Simulation summary

When O3SiSr in P212121 (lattice fixed to that of BaSiO3) is calculated with DFT (PBEsol) (remark: without LO-TO splitting), the highest zone-center phonon frequency is 1015 cm⁻¹.
When InS4Sb in P2/m is calculated with rVV10 (remark: without LO-TO splitting), the highest zone-center phonon frequency is 309 cm⁻¹.
We ran DFT (r2SCAN) on BiInO2Sc in I4mm (-1.2% isotropic strain within the (001) plane) (remark: without LO-TO splitting) and found that its highest zone-center phonon frequency is 578 cm⁻¹.
We ran PET-OMat-S+D3(BJ) (machine-learned potential) on FO2Sb in Cc (remark: without LO-TO splitting) and found that its highest zone-center phonon frequency is 850 cm⁻¹.